Calculated properties

compound	symmetry	case	functional	remark	surface formation energy [J m⁻²]
BiBrSr4Te2(100) surface	I4/mmm	9.9 Å film	HSE06	-	0.3
cubic Al3Zr(111) surface	-	7.1 Å film	LDA	doubtful: it includes the strain energy of another functional's geometry	1.4
Cu4InPd7(001) surface	P-1	13.2 Å film	optPBE-vdW	doubtful: it includes the strain energy of another functional's geometry	1.4
B4Sc(100) surface	P4/mbm	6.9 Å film	PBEsol	-	2.6
F7SrTa(010) surface	P2_1/m	10.8 Å film	PET-MAD-S 1.6+D3(BJ) (machine-learned potential)	-	0.4
IrSb2Sc6(10-10) surface	P-62m	13.2 Å film	r²SCAN	-	1.0
Rh3CuZn2	Cmmm	(010) surface, 6.3 Å film	HISS	doubtful: it includes the strain energy of another functional's geometry	1.8
Ca2YAg	P4mm	(110) surface, 7.7 Å film	MACE-MPA-0 (machine-learned potential)	-	0.5